formula & space group & functional & remark & result \\
\hline
LaScBi₂O₆ & R3 & GGA-PBE & doubtful: the cell is unstable against strain in DFT & elastic constant C11 113.7 GPa; elastic constant C12 90.88 GPa; elastic constant C13 37.74 GPa; elastic constant C33 87.70 GPa; elastic constant C44 21.13 GPa \\
β-Sn₃N₄ & - & PET-OMAD-S (machine-learned potential) & - & elastic constant C11 152.2 GPa; elastic constant C12 108.5 GPa; elastic constant C13 68.72 GPa; elastic constant C33 238.1 GPa; elastic constant C44 -14.94 GPa \\
δ-ZrH₂ & - & rev-vdW-DF2 & doubtful: the cell is unstable against strain in DFT & elastic constant C11 101.1 GPa; elastic constant C12 162.9 GPa; elastic constant C44 -25.82 GPa \\
V6AsN2 & P312 & PET-OMAD-S (machine-learned potential) & - & elastic constant C11 213.3 GPa; elastic constant C12 205.8 GPa; elastic constant C13 180.7 GPa; elastic constant C33 309.4 GPa; elastic constant C44 119.7 GPa \\